RPBE predicts that Ru substituting for Co at the Σ5 (310)[001] symmetric tilt grain boundary in fluorite CoSi$_{2}$ (one impurity atom per 0.89 nm²) (remark: not checked against measurements; the host has moments that may be an artifact; the fracture surfaces are metastable) has a Rice-Wang embrittlement energy per solute atom, signed negative for embrittlers and positive for cohesion enhancers, solute not redistributed after cleavage of 0.12 eV. RPBE gives Pd at the Ir Σ11 (113) symmetric tilt GB with [1$\bar{1}$0] tilt axis (fcc) (one impurity atom per 0.86 nm²) (remark: only its sign in r2SCAN was checked against measurements) a Rice-Wang embrittlement energy per solute atom, signed negative for embrittlers and positive for cohesion enhancers, solute not redistributed after cleavage of -0.73 eV. PBEsol predicts that In at the Σ9 (114)[1-10] symmetric tilt grain boundary in fcc Cu (one solute atom per 1.08 nm²) (remark: only its sign in r2SCAN was checked against measurements) has a Rice-Wang embrittlement energy per solute atom, signed negative for embrittlers and positive for cohesion enhancers, solute not redistributed after cleavage of -0.52 eV. PBEsol predicts that Co at the Ir(111)/β-Si$_{3}$N$_{4}$(0001) coincidence interface (1 solute per 1.60 nm², 25:3 surface unit cell match, twist angle 30°, Si$_{3}$N$_{4}$ strain 3.2% and 3.2%) (remark: the same calculation in r2SCAN missed its lab check; an idealized interface, with no sites tried inside the Si3N4; the fracture surfaces are metastable) has a solute-induced change in the work of separation per solute atom in the Rice-Wang model, solute on the Ir side after fracture (negative = embrittling) of 0.14 eV. PBEsol predicts that Ga at the coincidence interface of Mo(110) with TiN(001) (one solute atom per 0.84 nm², matched at 12:10 surface cells, rotated by 26.2°, TiN strained by -1.9% and -4.1%) (remark: the same calculation in r2SCAN missed its lab check; an idealized interface, with no sites tried inside the TiN; the fracture surfaces are metastable) has a Rice-Wang embrittlement energy per solute atom, signed negative for embrittlers and positive for cohesion enhancers, solute ending up on the TiN fracture surface of 1.86 eV. r2SCAN predicts that substitution of Si by Ru at the coincidence interface formed by the Si-terminated (111) surface of CoSi$_{2}$ and the (0001) surface of β-Si$_{3}$N$_{4}$ (1 solute per 0.49 nm², 4:1 surface unit cell match, twist angle 0°, Si$_{3}$N$_{4}$ strain -1.2% and -1.2%) (remark: this method missed its lab check; an idealized interface, with no sites tried inside the Si3N4; depends on the coverage, as the cell is narrow; the fracture surfaces are metastable) has a Rice-Wang embrittlement energy per solute atom, signed negative for embrittlers and positive for cohesion enhancers, solute ending up on the CoSi$_{2}$ fracture surface of -0.27 eV and a change in Griffith work of interfacial separation due to the solute, per unit area, solute on the CoSi$_{2}$ free surface after cleavage of -0.09 J m⁻². PBEsol gives interstitial C at the metastable form of the coincidence interface of C54 TiSi2(001) with N-terminated TiN(111) (1 solute atom/1.38 nm², supercell matching 7:19 surface cells, rotation θ = 4.2°, ε(TiN) = -3.1%, -3.6%, with a < b < c) (remark: the same calculation in r2SCAN missed its lab check; an idealized interface, with no sites tried inside the TiN; the clean interface may be only metastable; on the faces it's nearly two separate defects; the fracture surfaces are metastable; the conductor would break within itself first) a Rice-Wang embrittlement energy per solute atom, signed negative for embrittlers and positive for cohesion enhancers, solute ending up on the TiSi$_{2}$ fracture surface of -1.31 eV. RPBE gives Cu substituting for Al at the coincidence interface of Al3Sc(111) with Ti(0001) (one solute atom per 0.87 nm², matched at 1:4 surface cells, rotated by 0°, Ti strained by -1.6% and -1.6%) (remark: the same calculation in r2SCAN missed its lab check; an idealized interface, with no sites tried inside the Ti; the conductor would break within itself first) a Rice-Wang embrittlement energy per solute atom, signed negative for embrittlers and positive for cohesion enhancers, solute ending up on the Al$_{3}$Sc fracture surface of 0.21 eV. r2SCAN predicts that Ag segregated to the coincidence interface between Mo(110) and N-terminated wurtzite AlN(000$\bar{1}$) (1 solute per 0.84 nm², 6:5 surface unit cell match, twist angle 19.5°, AlN strain 1.4% and -0.6%) (remark: this method missed its lab check; an idealized interface, with no sites tried inside the AlN) has a solute-induced change in the work of separation per solute atom in the Rice-Wang model, solute on the Mo side after fracture (negative = embrittling) of -0.73 eV and a Δ(2γ_int), solute on the Mo fracture surface of -0.14 J m⁻². r2SCAN gives MoSi$_{2}$ (C11b), (114)[1$\bar{1}$0] symmetric tilt GB, Ru on Mo site (one impurity atom per 0.81 nm²) (remark: not checked against measurements; the host has moments that may be an artifact; the fracture surfaces are metastable) a Rice-Wang strengthening energy per solute atom (positive = strengthening, negative = embrittling), solute in its most stable site on either fracture surface of -0.66 eV, a change in work of separation per unit area (solute at its most stable site on either fracture surface) of -0.13 J m⁻² and a surface segregation energy from a substitutional site in bulk MoSi$_{2}$, solute at its most stable site on either fracture surface (negative if bound) of -1.73 eV. r2SCAN gives Nb segregated to the coincidence interface between Mo(110) and Ti(0001) (areal solute density 1/1.05 nm⁻², commensurate 15:14 surface cells, θ = 0.4°, ε(Ti) = 1.4%, -0.6%) (remark: this method missed its lab check; an idealized interface, with no sites tried inside the Ti; the partner has distorted; may depend strongly on the coverage; the host has moments that may be an artifact) a solute-induced change in the work of separation per solute atom in the Rice-Wang model, solute on the Ti side after fracture (negative = embrittling) of 1.82 eV and a Δ(2γ_int), solute on the Ti fracture surface of 0.28 J m⁻². PBEsol predicts that Ti segregated to the coincidence interface between Cu(111) and Mo(110) (areal solute density 1/1.11 nm⁻², commensurate 10:8 surface cells, θ = 5.3°, ε(Mo) = 0.3%, -1.7%) (remark: the same calculation in r2SCAN missed its lab check; an idealized interface, with no sites tried inside the Mo; the conductor would break within itself first) has a solute-induced change in the work of separation per solute atom in the Rice-Wang model, solute on the Mo side after fracture (negative = embrittling) of 0.71 eV. r2SCAN predicts that Al at the coincidence interface of Ru(0001) with N-terminated WC-type TaN(0001) (one solute atom per 1.01 nm², matched at 16:13 surface cells, rotated by 13.9°, TaN strained by 2.2% and 2.2%) (remark: this method missed its lab check; an idealized interface, with no sites tried inside the TaN; the fracture surfaces are metastable) has a Rice-Wang embrittlement energy per solute atom, signed negative for embrittlers and positive for cohesion enhancers, solute ending up on the TaN fracture surface of -0.29 eV and a change in Griffith work of interfacial separation due to the solute, per unit area, solute on the TaN free surface after cleavage of -0.05 J m⁻². r2SCAN predicts that magnesium at the coincidence interface of iridium (111) with silicon-terminated 3C-SiC(111) (1 solute per 0.77 nm², 4:3 surface unit cell match, twist angle 30°, SiC strain 1.9% and 1.9%) (remark: this method missed its lab check; an idealized interface, with no sites tried inside the SiC; the conductor would break within itself first; includes a transfer of charge that parted faces wouldn't have) has a Rice-Wang embrittlement energy per solute atom, signed negative for embrittlers and positive for cohesion enhancers, solute ending up on the SiC fracture surface of 0.55 eV and a change in Griffith work of interfacial separation due to the solute, per unit area, solute on the SiC free surface after cleavage of 0.11 J m⁻². PBEsol gives Co at the coincidence interface of Mo(110) with Ru(0001) (one solute atom per 1.05 nm², matched at 15:16 surface cells, rotated by 24.7°, Ru strained by 3% and 0.9%) (remark: the same calculation in r2SCAN missed its lab check; an idealized interface, with no sites tried inside the Ru) a solute-induced change in the work of separation per solute atom in the Rice-Wang model, solute on the Ru side after fracture (negative = embrittling) of 0.82 eV. RPBE+D4 gives Al impurity at the coincidence-matched Ir(111)/bilayer-graphene heterointerface (area per solute 0.83 nm², commensurate at 13:16 surface cells, twist angle of 13.9°, in-plane strains of -0.5% and -0.5% in the graphene) (remark: the same calculation in r2SCAN missed its lab check; an idealized interface, with no sites tried inside the graphene; its dispersion energy is unsure; its electronic state is unsure) a solute-induced change in the work of separation per solute atom in the Rice-Wang model, solute on the Ir side after fracture (negative = embrittling) of -0.14 eV. RPBE gives Ru Σ7 (0001) twist GB (hcp) with F (one impurity atom per 1.33 nm²) (remark: only its sign in r2SCAN was checked against measurements) a Rice-Wang embrittlement energy per solute atom, signed negative for embrittlers and positive for cohesion enhancers, solute not redistributed after cleavage of -2.31 eV. r2SCAN gives Ga at the Mo(110)/α-quartz SiO$_{2}$(0001) coincidence interface with O-terminated SiO$_{2}$ (1 solute per 1.19 nm², 17:6 surface unit cell match, twist angle 4.7°, SiO$_{2}$ strain -0.9% and -4.3%) (remark: this method missed its lab check; an idealized interface, with no sites tried inside the SiO2; the partner has distorted; the conductor would break within itself first; the fracture surfaces are metastable; the bare oxygen-rich face may have a lower form) a solute-induced change in the work of separation per solute atom in the Rice-Wang model, solute on the Mo side after fracture (negative = embrittling) of -2.08 eV and a Δ(2γ_int), solute on the Mo fracture surface of -0.28 J m⁻². PBEsol gives tungsten substituted for copper at the (112)[1$\bar{1}$0] symmetrical tilt grain boundary in theta-CuAl$_{2}$ (one impurity atom per 0.83 nm²) (remark: not checked against measurements; the fracture surfaces are metastable) a Rice-Wang strengthening energy per solute atom (positive = strengthening, negative = embrittling), solute in its most stable site on either fracture surface of 0.01 eV. r2SCAN gives W replacing Sc at the coincidence heterointerface of Al$_{3}$Sc(111) and the N-terminated (111) face of TiN (1 solute per 0.87 nm², 1:4 surface unit cell match, twist angle 0°, TiN strain -3.4% and -3.4%) (remark: this method missed its lab check; an idealized interface, with no sites tried inside the TiN; the conductor would break within itself first) a Rice-Wang embrittlement energy per solute atom, signed negative for embrittlers and positive for cohesion enhancers, solute ending up on the Al$_{3}$Sc fracture surface of -0.81 eV and a change in Griffith work of interfacial separation due to the solute, per unit area, solute on the Al$_{3}$Sc free surface after cleavage of -0.15 J m⁻². r2SCAN predicts that interfacial Ge in the Ru(0001)/β-Si$_{3}$N$_{4}$(0001) coincidence-lattice supercell (1 solute per 1.58 nm², 25:3 surface unit cell match, twist angle 30°, Si$_{3}$N$_{4}$ strain 2.6% and 2.6%) (remark: this method missed its lab check; an idealized interface, with no sites tried inside the Si3N4; the fracture surfaces are metastable) has a solute-induced change in the work of separation per solute atom in the Rice-Wang model, solute on the Ru side after fracture (negative = embrittling) of -0.53 eV and a Δ(2γ_int), solute on the Ru fracture surface of -0.05 J m⁻². RPBE predicts that Ca segregated at the Σ5 (210)[001] symmetric tilt grain boundary in bcc Mo (one impurity atom per 0.89 nm²) (remark: only its sign in r2SCAN was checked against measurements) has a Rice-Wang embrittlement energy per solute atom, signed negative for embrittlers and positive for cohesion enhancers, solute not redistributed after cleavage of -1.92 eV. r2SCAN gives W on an Al site at the Al-terminated θ-CuAl$_{2}$(001)/Ta-terminated WC-type TaN(0001) coincidence interface (1 solute per 1.08 nm², 3:15 surface unit cell match, twist angle 15°, TaN strain 0.1% and -3.7%) (remark: this method missed its lab check; an idealized interface, with no sites tried inside the TaN; a lower, rearranged form isn't counted; the host has moments that may be an artifact; the conductor would break within itself first; the fracture surfaces are metastable) a Rice-Wang embrittlement energy per solute atom, signed negative for embrittlers and positive for cohesion enhancers, solute ending up on the TaN fracture surface of 1.66 eV and a change in Griffith work of interfacial separation due to the solute, per unit area, solute on the TaN free surface after cleavage of 0.25 J m⁻². PBEsol gives Nb at the Ru/TiN coincidence phase boundary, (0001) plane of Ru against the Ti-terminated (111) plane of TiN (1 solute per 1.01 nm², 16:13 surface unit cell match, twist angle 13.9°, TiN strain 0.3% and 0.3%) (remark: the same calculation in r2SCAN missed its lab check; an idealized interface, with no sites tried inside the TiN; the conductor would break within itself first) a Rice-Wang embrittlement energy per solute atom, signed negative for embrittlers and positive for cohesion enhancers, solute ending up on the TiN fracture surface of 2.49 eV.